DFT results

Q: What does HSE06 ΔSCF on r²SCAN+rVV10 geometries give for a surface Al atom (bonded to 3 O, and to F of the adsorbate; 0.3 Å above the adsorbate-free surface's top heavy atom; one of 2 alike) beside the adsorbed product of the step MoF6 → MoF5* + F* on bare, unpassivated (0001) surface of the α polymorph of Al2O3 (areal coverage of 0.73 per square nanometer) (remark: its lab check passed, but had no case like this; the product may have lower forms)?
A: The core-level Al 2p3/2 binding-energy shift (relative to the substrate's own line) is 0.55 eV.

Task: estimate the r²SCAN ΔSCF on r²SCAN+rVV10 geometries result for a surface Al atom (bonded to 3 N, and to Br of the adsorbate; 0.1 Å above the adsorbate-free surface's top heavy atom) beside reacted HBr (split into Br (on Al) and H (on N)) on clean AlN(10-10) slab (areal coverage of 1.08 per square nanometer) (remark: its lab check passed, but had no case like this; other products may be lower).
Answer: core-level Al 2p3/2 binding-energy shift (relative to the substrate's own line) 0.79 eV, initial-state part of the Al 2p3/2 shift (relative to the substrate's own line) 0.65 eV and final-state (screening) part of the Al 2p3/2 shift (relative to the substrate's own line) 0.14 eV